At the RPBE//rev-vdW-DF2 level, CH$_{3}$OH on CH$_{3}$-precovered Ru(0001) (5.9 CH$_{3}$/nm²) (1.02 nm² surface supercell) (remark: the same calculation in rev-vdW-DF2 missed its lab check on clean surfaces) shows an adsorption energy (negative values indicate binding) of 0.23 eV and an adsorption energy difference from the bare surface (positive if weaker) of 0.36 eV.